Computed values

* a single Ti adatom on Ag(110): r²SCAN+rVV10 (remark: the adatom is metastable, as it's lower once it enters or rearranges the surface) d(ad–Ag), shortest, most stable site 2.72 angstrom, elevation above the unadsorbed surface's outermost atom at the energetically lowest site 1.25 angstrom, q_Bader at the most stable adsorption site 1.04 e, absolute value of the Hirshfeld-projected spin moment on the adatom, most stable site 1.95 μB